DFT results

(100)-oriented lithium orthoniobate surface [I4/mmm], 4.1 Å film
functional: HISS+SOC
calculated min. direct gap: 6.186 eV

(110)-oriented ordered In0.5Ga0.5Sb surface [I-42d], 13.4 Å film
functional: r²SCAN+rVV10
remark: doubtful: it includes the strain energy of another functional's geometry
surface energy: 0.62 J/m2

CN [Pnnm], B-for-C substitution (BC), 1 in 16
functional: PET-OMat-S (machine-learned potential)
substitution energy: -2.71 eV

(010)-oriented Ni2AuAgSn4 surface [C2/m], 10.2 Å film
functional: BEEF-vdW
remark: doubtful: it includes the strain energy of another functional's geometry
surface energy: 0.83 J/m2

ZrTi6Sn4 [R-3m]
functional: HSE06
remark: doubtful: it includes the strain energy of another functional's geometry
enthalpy of formation: -0.43 eV atom⁻¹

Cu2SnSSe2 [Cmc21]
functional: HSE06
remark: doubtful: it includes the strain energy of another functional's geometry
enthalpy of formation: -0.39 eV atom⁻¹

V5Se4 [I4/m], Sb-for-vanadium substitution (Sb_V) (12-fold site), 1 in 15
functional: HSE12s
density of states N(E) averaged over approximately E_F ± 0.4 eV: 0.322 states/eV per atom

(100)-oriented Ba2PtPd surface [P21/m], 11.4 Å film
functional: WC
remark: doubtful: it includes the strain energy of another functional's geometry
surface energy: 0.79 J/m2

Ga6Al2P7Sb [P1], Zn-for-Al substitution (ZnAl) (next to 2 P and 2 Sb), 1 in 4
functional: r²SCAN+D4
remark: doubtful
substitution energy: 0.56 eV

Ca3Cu7Ga2 [C2/m], Si substituting for Ga, 1 in 6
functional: r²SCAN
density of states N(E) averaged over approximately E_F ± 0.4 eV: 0.444 states/eV per atom

KTl2AgH4 [Imm2]
functional: HSE06
mass density: 5.883 g/cm3
mean distance to the closest neighbouring atom: 2.055 Å
unit cell dimension a: 5.879 Å
lattice constant b: 7.973 Å
c: 6.742 Å
average distance between Tl and its 3 nearest neighbours: 2.285 Å

Rb2AuCl [R-3m], neutral Cl vacancy, 28-atom cell
functional: PBEsol+D3(BJ)
remark: doubtful: the run may have ended in a false, metastable or unconverged electronic or spin state
calculated largest eigenvalue gap in the neighborhood of the Fermi level: 2.062 eV